Calculated properties

crystal	symmetry	functional	computed E_g (direct) [eV]
LiPO2	P4mm	HSE06@PBE	2.800